| formula | space group | system | method | result |
|---|---|---|---|---|
| ordered Hf2.5Zr0.5As4 | I-4, no. 82 | - | PET-OMAD-S (machine-learned potential) | vt (polycrystal) 2.534 km s⁻¹; Debye temperature derived from elastic moduli 316.6 K |
| AlSb | F-43m | +2.4% biaxial strain in the (110) plane, other dimensions held | WC | strain energy 13.24 meV per atom; mean biaxial stress (tension positive) 2.843 GPa |
| CuCN2 | P21/c, no. 14 | - | rVV10 | vt (polycrystal) 2.770 km s⁻¹; Debye temperature derived from elastic moduli 421.4 K |
| TaTi3C2N2 | I4/mmm, no. 139 | - | r²SCAN | D(E) averaged from about 0.2 eV below to about 0.2 eV above EF 0.342 states/eV per atom |